Calculated properties

rev-vdW-DF2 run on Zn5Ge3O8 (Cm) (remark: doubtful) finished: hole eff. mass (directional harmonic avg.) = 6.497 mₑ
PBE run on In2GaAl2N5 (R3m) finished: hole eff. mass (directional harmonic avg.) = 0.376 mₑ
mBJ run on Al5As2Sb3 (I-4m2) finished: hole eff. mass (directional harmonic avg.) = 0.254 mₑ
PBE run on BaCaTi2O6 (Pmm2) (remark: doubtful) finished: hole eff. mass (directional harmonic avg.) = 1.420 mₑ